First-principles data

DFT (r2SCAN) run on ErNiSn (P63mc) (remark: 4f moments left out) finished: net spin moment = 0.00 Bohr magnetons per atom
hybrid DFT (HSE06) run on Ge15O48PbTi8 (P1) finished: net spin moment = 0.00 Bohr magnetons per atom
DFT (r2SCAN) run on Hf3O8Zr (P-42m) finished: net spin moment = 0.00 Bohr magnetons per atom
r²SCAN+rVV10 run on CdS2Zn (Pmn21) finished: net spin moment = 0.00 Bohr magnetons per atom
HSEsol run on Bi12CuIn19O48 (P-1) finished: net spin moment = 0.00 Bohr magnetons per atom
DFT (r2SCAN) run on CeThO4 (R-3m) finished: net spin moment = 0.00 Bohr magnetons per atom
optB86b-vdW run on 2H-YCuO2 (P63/mmc) finished: net spin moment = 0.00 Bohr magnetons per atom
DFT (r2SCAN) run on O6RbTaTe (P2/c) finished: net spin moment = 0.00 Bohr magnetons per atom
r²SCANh run on MgS3TeZn3 (R3m) finished: net spin moment = 0.00 Bohr magnetons per atom
DFT (r2SCAN) run on BiCuOS (P4/nmm) finished: net spin moment = 0.00 Bohr magnetons per atom
r²SCAN+rVV10 run on As3Ba2S2Th3 (I4/mmm) finished: net spin moment = 0.00 Bohr magnetons per atom
DFT (r2SCAN) run on GeHf2SiZn2 (C2/m) finished: net spin moment = 0.00 Bohr magnetons per atom
r²SCAN+rVV10 run on AgIS2Se2W2 (Pc) finished: net spin moment = 0.00 Bohr magnetons per atom
r²SCAN+rVV10 run on Ga4P12Si7Te4 (P-43n) finished: net spin moment = 0.00 Bohr magnetons per atom
DFT (r2SCAN) run on CMoW (P21/c) finished: net spin moment = 0.00 Bohr magnetons per atom
DFT (r2SCAN) run on KMo2N16Si8Ta2 (Cmcm) finished: net spin moment = 0.00 Bohr magnetons per atom